Computed values

Compound & Case & Method & Remark & Result \\
\hline
isolated Ne atom on free-standing pristine single-layer 1H-MoS2 & in its well within the opening & r2SCAN+rVV10 & - & distance d from the membrane midplane 0.02 Å; Ne Bader charge -0.10 e; d_min(guest Ne–sheet Mo) 2.11 Å; enlargement of the opening, measured as the mean in-plane movement of the guest's nearest neighbours away from it 0.27 Å; largest shift in position of a sheet atom 0.27 Å; total magnetic moment μ_tot (spin contribution) 0.00 μB \\
one Ru atom on free-standing graphene with a single C vacancy whose 3 rim atoms are replaced by N & at the transition state for passing through & r2SCAN+rVV10 & - & vertical distance from the sheet midplane 0.34 Å; Bader charge on the Ru atom 0.93 e; Hirshfeld magnetic moment of Ru 0.69 μB; net spin magnetization 1 μB; r_min(Ru–N) 1.82 Å; r_min(Ru–C) 2.33 Å \\
one Ni atom on free-standing pristine monolayer h-BN, at 4% biaxial tension & at its landing site & r2SCAN+rVV10 & this method missed its lab check & vertical distance from the sheet midplane 1.74 Å \\
single Cu atom on unsupported pristine trigonal-prismatic (1H) monolayer WSe2 at 4% equibiaxial tensile strain & at its landing site & r2SCAN+rVV10 & this method missed its lab check & vertical distance from the sheet midplane 2.65 Å \\
single Al atom on freestanding 1H-MoS2 monolayer with an S divacancy formed by removing the top and bottom S atoms of one column & at the saddle point for penetration through the sheet & r2SCAN+rVV10 & - & vertical distance from the sheet midplane 1.27 Å; Bader charge on the Al atom 1.33 e; Hirshfeld magnetic moment of Al 0.01 μB; net spin magnetization 1 μB; r_min(Al–S) 2.37 Å; r_min(Al–Mo) 2.47 Å \\
Sb single atom on suspended monolayer h-BN with a single V_B defect & at the saddle point for penetration through the sheet & r2SCAN+rVV10 & the top is a crossing of two electronic states & vertical distance from the sheet midplane 0.43 Å; Bader charge on the Sb atom 1.47 e; Hirshfeld magnetic moment of Sb 0.21 μB; net spin magnetization 0 μB; r_min(Sb–N) 1.98 Å; distortion energy of the sheet 1.98 eV \\
one In atom on free-standing monolayer 1T-ZrS2 with two S vacancies, one in each face and as close as they can be & where it lands & r2SCAN+rVV10 & this method missed its lab check & vertical distance from the sheet midplane 2.85 Å \\
single Sb atom on freestanding pristine monolayer 1T-ZrS2 & at its landing site & r2SCAN+rVV10 & this method missed its lab check & vertical distance from the sheet midplane 2.79 Å \\
one aluminum atom on free-standing monolayer 1H-WSe2 with a vacancy of one tungsten and all its six selenium neighbours & at its landing site & r2SCAN+rVV10 & this method missed its lab check & vertical distance from the sheet midplane 0.00 Å \\
one Mo atom on free-standing pristine monolayer 1T-PtSe2 & at the transition state for passing through & r2SCAN+rVV10 & - & vertical distance from the sheet midplane 2.78 Å; Bader charge on the Mo atom 0.76 e; r_min(Mo–Se) 2.48 Å; r_min(Mo–Pt) 2.86 Å; distortion energy of the sheet 0.54 eV \\
one Ru atom on defect-free freestanding single-layer 1H-TaS2 & at the saddle point for penetration through the sheet & rev-vdW-DF2 & - & vertical distance from the sheet midplane 0.49 Å; Bader charge on the Ru atom 0.08 e; Hirshfeld magnetic moment of Ru 0.00 μB; net spin magnetization 0 μB; r_min(Ru–S) 2.27 Å; r_min(Ru–Ta) 2.38 Å \\
one In atom on free-standing monolayer 1H-MoS2 with a 21.8° tilt boundary of pentagons and heptagons, with S-S bonds & at the transition state for passing through & r2SCAN+rVV10 & - & vertical distance from the sheet midplane 2.02 Å; Bader charge on the In atom 1.16 e; r_min(In–S) 2.40 Å; r_min(In–Mo) 3.14 Å; distortion energy of the sheet 2.50 eV \\